Calculated properties

(101) surface of α-cristobalite SiO2 with 4.9 Q³ silanols/nm², band of the O-H stretch of weakly hydrogen-bonded OH bonded to Si (the lower in wavenumber of 2 such; one mode per cell) at the reacting site after the step Hf-O-H* + HfCl4 → Hf-O-HfCl3* + HCl (earlier: HfCl4 binds at O-H and loses Cl as HCl, then H2O replaces the grafted group's Cl with OH, releasing HCl (three times)), lateral cell size 1.6 nm² | GGA-PBEsol (remark: the product may have lower forms) | average bond length for the stretching mode: 0.988 angstrom